formula & method & remark & E$_{a}$ relative to separately adsorbed reactants [eV] \\
\hline
reaction N$_{2}$H$_{4}$* + O* → NH$_{2}$NH* + OH* on the Ru(0001) surface & optB88-vdW//rev-vdW-DF2 & the same calculation in rev-vdW-DF2 missed its lab check & 0.59 \\
the reaction MoF6* + B* → MoF5* + BF* on Mo(110) & r²SCAN+rVV10//rev-vdW-DF2 & the same calculation in rev-vdW-DF2 missed its lab check; an adsorbed state has a lower form, perhaps behind a barrier; further bonds break past the saddle & 1.13 \\
reaction NH$_{3}$* + F* → NH$_{2}$* + HF* on the Ir(211) surface & RPBE//rev-vdW-DF2 & a lower minimum lies just before the saddle & 0.72 \\
the reaction CH2CHC(O)CHCHC* + O* → CH2CHC(O)CHCC* + OH* on Rh(211) & optB88-vdW//rev-vdW-DF2 & the same calculation in rev-vdW-DF2 missed its lab check & 1.42 \\